PBEsol ΔSCF on r²SCAN+rVV10 geometries gives a Hf atom (in C4H13HfN2O; bonded to O and 2 N, and to 2 O of the surface) of the adsorbed product of the step O-Hf(NMe2)3* + H2O → O-Hf(NMe2)2(OH)* + HNMe2 (earlier: Hf(NMe2)4 binds at O-H and loses NMe2 as HNMe2) on hydroxylated m-HfO2(-111) with terminal and bridging OH coverages of 2.3 and 2.3 nm⁻² (adsorption density 0.76 nm⁻²) (remark: not checked against measurements; the product may have lower forms; less sure for a transition metal in a compound) a core-level Hf 4f7/2 binding-energy shift (relative to Hf bonded to 4 N in gaseous Hf(NMe2)4) of 0.70 eV.

HSE06 ΔSCF on r²SCAN+rVV10 geometries gives a Hf atom (in Br3Hf; bonded to 3 Br, and to 2 N of the surface) of reacted HfBr4 (split into Br3Hf (on N) and Br (on Si)) on Si3N4 (amorphous, 4.3 NH2 + 4.3 NH per nm²) (adsorption density 0.86 nm⁻²) (remark: not checked against measurements; one small patch, and a learned potential made the glass; the surface is metastable, as it has a lower form; other products may be lower; less sure, as electrons probably drifted into a level that the hole pulls down; less sure for a transition metal in a compound) a core-level Hf 4f7/2 binding-energy shift (relative to Hf bonded to 4 Br in gaseous HfBr4) of -2.86 eV.

HSE06 ΔSCF on r²SCAN+rVV10 geometries predicts that a Hf atom (in Cl3Hf; bonded to 3 Cl, and to O of the surface) of reacted HfCl4 (split into Cl3Hf (on O) and Cl (on Si)) on amorphous SiO2 with 4.1 Si-CH3 groups/nm² (adsorption density 0.69 nm⁻²) (remark: not checked against measurements; one small patch, and a learned potential made the glass; other products may be lower; less sure for a transition metal in a compound) has a core-level Hf 4f7/2 binding-energy shift (relative to Hf bonded to 4 Cl in gaseous HfCl4) of -1.50 eV.

r²SCAN ΔSCF on r²SCAN+rVV10 geometries predicts that a Hf atom (in C6H18HfN3; bonded to 3 N, and to 2 O of the surface) of the adsorbed product of the step Hf(NMe2)4 → Hf(NMe2)3* + NMe2* on bare (0001)-oriented slab of hexagonal La2O3 (adsorption density 0.83 nm⁻²) (remark: not checked against measurements; the product may have lower forms; a little less sure, as it converged slowly; less sure for a transition metal in a compound) has a core-level Hf 4f7/2 binding-energy shift (relative to Hf bonded to 4 N in gaseous Hf(NMe2)4) of -0.95 eV and a final-state (screening) part of the Hf 4f7/2 shift (relative to Hf bonded to 4 N in gaseous Hf(NMe2)4) of -0.84 eV.